Simulation summary

Formula  Symmetry  System  Method  Result
PbSnSSe  Pmm2  -  MACE-MPA-0 (machine-learned potential)  G_Hill 13.23 GPa; aggregate Young's modulus Y (VRH) 35.80 GPa; highest Gamma-point phonon wavenumber of the calculated cell 160.9 cm⁻¹; ν_VRH 0.353; longitudinal sound velocity vl (polycrystalline) 3.017 km/s; transverse acoustic velocity vT in polycrystalline form 1.438 km/s
Zn3Cd3S2Se2Te2  Pm  1/1 SL  PET-OMat-S (machine-learned potential)  G_Hill 20.10 GPa; aggregate Young's modulus Y (VRH) 52.86 GPa
Cd2SiGeN4  P3m1  1/1 SL  PBEsol  G_Hill 55.65 GPa; aggregate Young's modulus Y (VRH) 147.3 GPa; elastic modulus C11 194.6 GPa; elastic modulus C12 95.58 GPa; elastic modulus C13 87.38 GPa; elastic modulus C33 354.0 GPa
PdPtBiSn  P-6m2  2/2 SL  PET-OMAD-S (machine-learned potential)  G_Hill 31.86 GPa; aggregate Young's modulus Y (VRH) 87.34 GPa; elastic modulus C11 141.7 GPa; elastic modulus C12 99.46 GPa; elastic modulus C13 88.51 GPa; elastic modulus C33 180.7 GPa
Zr2NbNiSi4  Pm  -  PET-OMat-S (machine-learned potential)  G_Hill 66.11 GPa; aggregate Young's modulus Y (VRH) 172.1 GPa; highest Gamma-point phonon wavenumber of the calculated cell 418.9 cm⁻¹; ν_VRH 0.302; longitudinal sound velocity vl (polycrystalline) 6.314 km/s; transverse acoustic velocity vT in polycrystalline form 3.364 km/s
ZrTiGe2  Pmn21  -  PET-OMat-S (machine-learned potential)  G_Hill 62.43 GPa; aggregate Young's modulus Y (VRH) 160.2 GPa; highest Gamma-point phonon wavenumber of the calculated cell 270.6 cm⁻¹
Ni6FePt  R-3m  2 + 2 superlattice  EAM (force field)  G_Hill 72.07 GPa; aggregate Young's modulus Y (VRH) 191.7 GPa
MgZnCd2O4  P-4m2  1 + 1 superlattice  SevenNet-0 (machine-learned potential)  G_Hill 28.62 GPa; aggregate Young's modulus Y (VRH) 78.87 GPa; elastic modulus C11 159.5 GPa; elastic modulus C12 62.84 GPa; elastic modulus C13 98.66 GPa; elastic modulus C33 129.6 GPa